Simulation summary

We ran r2SCAN molecular dynamics on the oxygen recoil atom in HfO2 (monoclinic baddeleyite structure, axes a < b < c, β = 99°, bonded to 3 Hf, 192-atom cell at 0 K, kicked about 3° off [100], 34° from pointing at a bonded neighbour, on a line that passes 1.1 Å from the O atom 2.8 Å ahead, one trajectory after a recoil of 27.1 eV) and found that its number of vacant Hf sites left is 0.00, its number of vacant O sites left is 1, its number of atoms left out of place (interstitial, shifted or on another element's site) is 2, its number of atoms that took a like atom's site is 1 and its final distance of the struck atom from its site is 4.6 Å.